Computed values

| Formula | Symmetry | Theory | Volume [Å3/atom] |
|---|---|---|---|
| Pt3Si2 | Cmcm | DFT-PBEsol | 14.8 |
| MoGe | P213 | r²SCAN+rVV10 | 15.2 |
| WTe4O5F20 | P-1 | r²SCAN+rVV10 | 14.9 |
| Ba24Sr11AlO36 | Pm | r²SCAN0 | 19.7 |